Calculated properties

Crystal  Space group  Case  Functional  Remark  ⟨vF⟩ [10⁵ m/s]
Tl2SbBi  P4/mmm  -  LAK  doubtful  7.442
HgTe  P63/mmc  -  PBE+D3  -  2.579
ZrAl2Sn  Pmm2  +2% uniaxial strain along [100]  PBEsol  doubtful  4.802
FePdNi2  P4/mmm  -  PBEsol  doubtful  2.842
delta-AuSn  P63/mmc  -4.5% biaxial strain in the (11-20) plane  PBEsol  doubtful  9.983
InAlAsN  Pmm2  -0.75% biaxial strain in the (001) plane  PBE+D3  -  7.322
L12 CuPt3  -  -  MS2  doubtful  4.167
ZrMoN2  P-6m2  +2% biaxial strain in the (10-10) plane  LDA  doubtful  2.473